formula	space group	theory	calculated minimum direct band gap [eV]	calculated band gap including spin-orbit coupling [eV]	calculated direct band gap with SOC [eV]
Ca5Ge2P6	Pbam	HSE06	0.59	0.46	0.59